Simulation summary

Within r2SCAN+D3(BJ)+SOC, Ga4NP2Bi [Pmm2] is found to have a density of electronic states g(E) within roughly 0.2 eV on either side of the Fermi level of 0.226 states/eV per atom.
YAuSi [P-6m2] was studied in AM05, where its density of electronic states g(E) within roughly 0.2 eV on either side of the Fermi level equals 0.450 states/eV per atom and its average band velocity magnitude at EF equals 6.146 10⁵ m/s.
Within hybrid DFT (HSE06), HfW2C2 [Immm] is found to have a density of electronic states g(E) within roughly 0.2 eV on either side of the Fermi level of 0.426 states/eV per atom.
Within SCAN+rVV10, RbAgInF6 [C2] (remark: doubtful: the average over energy may be far from the value at the Fermi level itself, and can even change the other way) is found to have a density of electronic states g(E) within roughly 0.2 eV on either side of the Fermi level of 0.619 states/eV per atom.
Hf4Fe [I4/m] (at 6 GPa) was studied in DFT (r2SCAN), where its density of electronic states g(E) within roughly 0.2 eV on either side of the Fermi level equals 0.916 states/eV per atom, its spin polarisation near the Fermi level equals 1.56 % and its highest spin moment of any atom equals 1.120 μB.
TaTi3C2N2 [P4/mmm] was studied in rev-vdW-DF2, where its density of electronic states g(E) within roughly 0.2 eV on either side of the Fermi level equals 0.360 states/eV per atom.
Within AM05, WPd4 [I4/m] is found to have a density of electronic states g(E) within roughly 0.2 eV on either side of the Fermi level of 0.755 states/eV per atom.
TaNb2C2 [Immm] was studied in HISS+SOC, where its density of electronic states g(E) within roughly 0.2 eV on either side of the Fermi level equals 0.257 states/eV per atom.
Within hybrid DFT (HSE06), Ti2CSi [Pmc21] is found to have a density of electronic states g(E) within roughly 0.2 eV on either side of the Fermi level of 0.128 states/eV per atom.
Within DFT (r2SCAN), GeSi5C2 [Amm2] is found to have a density of electronic states g(E) within roughly 0.2 eV on either side of the Fermi level of 0.068 states/eV per atom.
Cr2Ir [Fd-3m] was studied in hybrid DFT (HSE06), where its density of electronic states g(E) within roughly 0.2 eV on either side of the Fermi level equals 0.428 states/eV per atom.
Within r2SCAN+SOC, Co4PtNi [P6/mmm] (at 12 GPa) is found to have a density of electronic states g(E) within roughly 0.2 eV on either side of the Fermi level of 0.777 states/eV per atom, a highest spin moment of any atom of 1.985 μB and a largest magnitude of the atomic orbital moment μL of 0.079 μB.